Calculated properties

* SiCl* + H* → HCl* + Si* on Rh(211): harmonic transition-state theory on r2SCAN+rVV10//rev-vdW-DF2 (remark: the same calculation in rev-vdW-DF2 missed its lab check on barriers; a lower path, on which other bonds change too, may exist; the path's real top is probably higher; probably too high; only an estimate, as no saddle converged; the slab's lower magnetic state isn't used; a reactant or product has no intact minimum) log10(k$_f$/s⁻¹) at 200 °C, per site at unit coverages -20.4, log10(k$_f$/s⁻¹) at 300 °C, per site at unit coverages -14.2, log10(k$_f$/s⁻¹) at 400 °C, per site at unit coverages -9.9
* the gas-phase ligand exchange SiBr3CH3 + Al(CH3)3 → SiBr2(CH3)2 + Al(CH3)2Br: transition-state theory with Eckart tunneling on r2SCAN-D4//ωB97X-D3(BJ) (remark: not checked against measurements) log10 k$_{HPL}$ at 100 °C (k in cm³/molecule/s) -27.1, log10 k$_{HPL}$ at 200 °C (k in cm³/molecule/s) -24.7, log10 k$_{HPL}$ at 300 °C (k in cm³/molecule/s) -23.1, log10 k$_{HPL}$ at 400 °C (k in cm³/molecule/s) -21.9
* polar Pca2₁ HfO$_2$ containing Lu on 6.25% of cation sites together with compensating O-site vacancies on 1.56% of O sites, (111) film at +2% biaxial strain, one quasi-random Hf30Lu2O63 cell: PBEsol (remark: not checked against measurements) calculated band gap (counting any defect levels) 3.51 eV
* In-Ga-Zn oxide (amorphous, 2:3:1 metal atomic ratio), metal with a share of the trapped electrons at interstitial H (charge -1; with two electrons trapped on metals): HSE06 on r2SCAN geometries (remark: such values missed their lab check, which had only other elements; a learned potential made the glass; some sites may ionize in a larger cell; some sites aren't minima in HSE06; some sites include a lasting rearrangement of the glass; most sites are probably less stable than at charge +1) ¹¹⁵In C_Q magnitude (mean of the 4 sites with 5 O neighbors) 266 MHz
* layered hexagonal AlN (layers constrained to be planar) co-doped with 4.17% Zn on the cation sublattice and 4.17% O on the anion sublattice, stress-free, one quasi-random Al46Zn2N46O2 cell: HSE06 on r2SCAN+rVV10 geometries (remark: not checked against measurements) VBM relative to wurtzite, aligned at the anions 0.98 eV, lowest unoccupied level relative to that of the wurtzite phase, aligned at the anions 0.36 eV
* monoclinic gallium(III) oxide, Ca$_\text{Ga}$-Cl$_\text{O}$, charge +2, spin 1, on the Ga site with 4 O at a mean 1.84 Å and the O site with 3 Ga at a mean 1.91 Å, about C1 symmetry, nucleus: Cl with 2 Ga at 2.36 Å and 1 Ca at 2.60 Å, part of the defect, 3.13 Å from the atom with the most spin: r2SCAN on HSE06 geometries ³⁵Cl quadrupole coupling constant 14.3 MHz, Voronoi spin population of the atom 0.009 electrons
* near-interface In vacancy at HfO$_2$ on In-terminated InAs(001), 1.0 Å into the InAs from interface 2, the lower cation-terminated (001) face of InAs against HfO2, at a site bonded to 2 As + 2 O: HSE06 (remark: one site in one model; one charge is only metastable; the defect moves or rebonds away from this site; this method missed its lab check; includes rebonding) optical (vertical) defect level for charge 0 → +1, referenced to the valence band edge of InAs 0.35 eV, E$_{rel}$ (q: 0 → +1, after the vertical transition) 0.63 eV, total mass-weighted displacement, +1/0 18.2 amu^½ Å
* a-InGaO (In:Ga = 1:2), O atom (neighbours Ga at 1.94 Å (which has 5 O), In at 2.20 Å (6 O), In at 2.22 Å (5 O), In at 2.46 Å (5 O); 1.55 Å from the defect) at an O vacancy (charge 0; the missing O was bonded to 2 In and 1 Ga; nearest metals Ga at 1.6 Å, In at 1.7 Å, In at 2.7 Å, In at 2.9 Å and Ga at 3.4 Å): LAK ΔSCF on r2SCAN geometries (remark: not checked against measurements; a learned potential made the glass) XPS chemical shift ΔE$_b$ of the O 1s level relative to its mean in the defect-free film -0.52 eV
* SiH$_2$Cl$_2$ adsorbate on Ni/Si-terminated NiSi(111) with a preadsorbed iPr-amd density of 1.3 nm⁻², 1.54 nm² cell, iPr-amd: N,N'-diisopropylacetamidinate: rev-vdW-DF2 max. Cl-Si bond length (adsorbate) 2.08 Å, internal Si-H bond length of the adsorbate 1.48 Å
* zircon-type hafnium silicate, Si$_\text{Hf}$-Va$_\text{Hf}$, charge 0, spin 1, about C1 symmetry, nucleus: O with 1 Si at 1.62 Å and 2 Hf at 2.12 to 2.34 Å, 5.22 Å from the atom with the most spin: DD-PBE0 on HSE06 geometries ¹⁷O isotropic hyperfine coupling constant -3.12 MHz, anisotropic ¹⁷O hyperfine coupling constant b (A∥ = a + 2b) -2.50 MHz, quadrupolar coupling constant χ of oxygen-17 3.31 MHz, Voronoi spin population of the atom 0.026 electrons
* Pt_2 cluster on the clean TiC(100) surface, lowest heaped or upright form: r2SCAN+rVV10 minimum Pt-Pt interatomic distance in the cluster 2.35 Å, d$_{min}$(C_surf) 1.93 Å, net atomic charge summed over the cluster, Bader method -0.57 e, m$_s$ of the cluster (Hirshfeld, net) 1.1 μ_B, cluster adhesion energy referenced to the unrelaxed gas-phase cluster in its supported shape (positive means bound) 4.11 eV
* a-InZnO (In:Zn = 1:2), O atom (bonded to 2 In and 1 Zn; 2.59 Å from the defect) at an O vacancy holding one H (charge -1; as H on metal; the missing O was bonded to 3 In and 1 Zn; nearest metals In at 2.2 Å, In at 2.2 Å, Zn at 2.3 Å, In at 2.3 Å and In at 3.1 Å): HSE06 on r2SCAN geometries (remark: such values missed their lab check; a learned potential made the glass; it may ionize in a larger cell; metals trap two of the electrons, and in HSE06 such forms are almost never as stable as charge +1) ¹⁷O quadrupolar coupling constant C_Q 5.05 MHz
* GaAs (F-43m), Be on Ga's site at the As core of the Frank partial of vacancy type, Burgers vector 1/3⟨111⟩, line along ⟨110⟩, fault plane (111), lowest core structure found, one defect per 16.0 Å of line: r²SCAN (remark: this method missed its lab check in Si; includes the potential of a charged line, which depends on the cell) defect–dislocation interaction energy at defect charge q = -1, with attraction counted as positive 0.04 eV
* diamond cubic Si (Fd-3m), Bi on Si's site next to interstitial Si, net spin 1 μB at charge +2 and 0 μB at charge +1, in a metastable form at charge +1: HSE06 (remark: one charge is never the lowest (negative U); it has rearranged away from the named sites; the pair isn't bound at some charges) (2+/+) double donor level above the valence band 0.45 eV, (2+/+) double donor level below the conduction band 0.69 eV
* gallium antimonide-I, Ga$_\text{Sb}$-Ga$_\text{Sb}$, in its lowest form at each charge: HSE06 (remark: not checked against measurements) V$_{rel}$ (q = -2, E$_F$ = VBM) -11.0 Å³, defect relaxation volume in charge state -2 at E$_F$ = E$_{CBM}$ -60.0 Å³, lowest (most negative or least positive) strain derivative of the formation energy among defect orientations, (001) biaxial tension, charge state -2, Fermi level at the valence band maximum 20 meV/%, biaxial strain coefficient of the defect formation energy ((001) plane, tensile positive), highest value over all orientations, charge state -2, Fermi energy at the valence-band edge 87 meV/%, strain sensitivity of the defect formation energy under [110] uniaxial tensile stress, signed minimum over orientations (q = -2, Fermi level at VBM) -4 meV/%, max. dE_f/dε over orientations (uniaxial stress ∥ [110], tensile ε > 0, q = -2, E$_F$ = E$_{VBM}$) 88 meV/%
* amorphous-phase ZrF$_4$, reaction Zr* + 4 F* + HNMe2(g) → Zr vacancy + ZrF3(NMe2)(g) + HF(g) at a top Zr atom (originally bonded to 6 F), 1.39 nm² cell: r2SCAN+rVV10 (remark: this method missed its lab check on which materials etch; one site of one small amorphous model) total reaction energy per atom removed 4.10 eV
* bare Cu(111), reaction Si2H6 → SiH3* + SiH3* (dissociative adsorption), 0.88 nm² cell: RPBE//r2SCAN+rVV10 (remark: r2SCAN+rVV10 missed its lab check on barriers; the saddle may be that of another motion) activation barrier relative to the adsorbed state 0.17 eV, TS energy vs. separated reactants 0.47 eV, barrier for the reverse reaction -0.04 eV, overall energy barrier (largest rise from any state to a later one) 0.51 eV
* HfZrO4 (Pc), La on Hf's site next to Y on Hf's site, an ordered alloy, in its lowest form at each charge: DD-r2SCAN (remark: the pair may not be bound; not checked against measurements) V$_{rel}$ (q = -2, E$_F$ = VBM) 23.1 Å³, defect relaxation volume in charge state -2 at E$_F$ = E$_{CBM}$ 18.8 Å³, strain derivative of the defect formation energy, dE_f/dε, for biaxial tension in the (001) plane, q = -2, E$_F$ at the VBM -404 meV/%, formation energy change per unit tensile strain under [100] uniaxial stress, q = -2, E$_F$ at the valence band maximum -67 meV/%
* gas-phase dissociative electron attachment e⁻ + Cu(nacnac)(SMe2) → Cu(SMe2) + nacnac⁻, nacnac: N,N'-dimethyl-2,4-pentanediiminato: B2GP-PLYP-D3(BJ)//ωB97X-D3(BJ) (remark: not checked against measurements) 0 K thermochemical threshold energy 2.49 eV
* P/β-Mo$_2$N(001) (single adatom, clean surface): transition-state theory on RPBE with rev-vdW-DF2's prefactor (remark: the same calculation in r2SCAN+rVV10 missed its lab check on barriers) hop frequency per pathway in the easiest direction at 25 °C 3.7e-23 s⁻¹, hop frequency per pathway in the easiest direction at 100 °C 4.4e-16 s⁻¹, hop frequency per pathway in the easiest direction at 250 °C 5.2e-08 s⁻¹, hop frequency per pathway in the easiest direction at 400 °C 0.0015 s⁻¹
* F-terminated Si$_{0.5}$Ge$_{0.5}$(100)-(2×1) surface with one F per dimer atom, etch step F2(g) → F (on a further Ge) + F (on the site's own Ge), with none of the surface's bonds parted, though Si-Ge is stretched to 2.9 Å (the first reaction of F2 near the Ge-Si dimer bond of (*Ge)2(*SiF)GeF), 1.22 nm² cell: r2SCAN+rVV10 (remark: this method missed its lab check on barriers; another bond may react more easily; no saddle was found; one random arrangement of the alloy) E$_a$ from the initial state of the path 0.00 eV
* 2H-tungsten diselenide, Mo$_\text{W}$-H$_\text{i}$, 2H polytype, at the measured lattice, charge 0, C2v symmetry, local vibrational mode: the 2nd highest of 3: r²SCAN kinetic energy distribution (KED) fraction for the H atom in the defect 0.99, polar angle θ of the displacement relative to c (defect H) 89 degrees
* a-InZnO (In:Zn = 2:1), O atom (bonded to 3 In and 1 Zn at 2.03 to 2.38 Å), defect-free, quenched sample 3: HSE06 on r2SCAN geometries (remark: such values missed their lab check; a learned potential made the glass) ¹⁷O quadrupolar coupling constant C_Q 2.40 MHz
* a bilayer of GaSe-type Ga2SeTe (Se-Ga-Ga-Te from the bottom) on SnSe2 in AbC BaaB stacking, sites lettered from the bottom, anions in capitals, strained to a common lattice: HSE06-D3(BJ) on r2SCAN+rVV10 geometries (remark: not checked against measurements) out-of-plane potential difference (top minus bottom, in vacuum) 341.1 mV